{"compound": "baddeleyite-type HfO2", "system": "complex formed by C substituting for O and Mg substituting for Hf", "method": "PBE0", "metastable transition level above valence band (0/-1) [eV]": 4.13, "metastable transition level above valence band (-1/-2) [eV]": 4.09, "metastable transition level above valence band (-2/-3) [eV]": 4.32, "metastable transition level above valence band (-3/-4) [eV]": 4.28}
{"compound": "beta-Ga2O3", "space_group": "C2/m", "system": "Cl on O's site next to S on O's site", "method": "DFT (r2SCAN)", "metastable transition level above valence band (+4/+3) [eV]": -0.38, "metastable transition level above valence band (+3/+2) [eV]": 0.77, "metastable transition level above valence band (+2/+1) [eV]": 0.07}
{"compound": "baddeleyite (ZrO2)", "system": "Zr vacancy", "method": "hybrid DFT (HSE06)", "remark": "v_Zr can rearrange into a lower defect", "metastable transition level above valence band (-2/-3) [eV]": 2.27, "metastable transition level below conduction band (-2/-3) [eV]": 2.93, "metastable transition level above valence band (-3/-4) [eV]": 1.73, "metastable transition level below conduction band (-3/-4) [eV]": 3.48}
{"compound": "alpha-Al2O3", "space_group": "R-3c", "system": "complex formed by C substituting for Al and the O vacancy", "method": "DFT (r2SCAN)", "remark": "C_Al–v_O(+3) may not be converged; C_Al–v_O can rearrange into a lower defect", "metastable transition level above valence band (+3/+2) [eV]": 2.51}
{"compound": "hafnium zirconium oxide (HfZrO4)", "space_group": "Pc", "system": "complex formed by Sr substituting for Hf and Sr substituting for Hf, an ordered alloy", "method": "DFT (r2SCAN)", "metastable transition level above valence band (-1/-2) [eV]": 0.44, "metastable transition level above valence band (-2/-3) [eV]": 0.85}